Computed values

Ge3C (space group P-4m2) was studied in PET-OMAD-S (machine-learned potential), where its mean atomic volume equals 16.7 Å³ per atom.
Within GGA-PBEsol, orthorhombic VTiSi4 (space group #38) (biaxially strained by +2.4% in the (010) plane) is found to have a mean atomic volume of 13.7 Å³ per atom.
39R-SiC (biaxially strained by +3% in the (11-20) plane) was studied in GGA-PBEsol, where its energy relative to the unstrained structure equals 30.08 meV atom⁻¹ and its average in-plane stress (σxx + σyy)/2 (tensile > 0) equals 15.14 GPa.
cubic Sn2LaNaO6 (space group #225) was studied in GW (G0W0 from PBE), where its calculated minimum direct band gap equals 3.175 eV.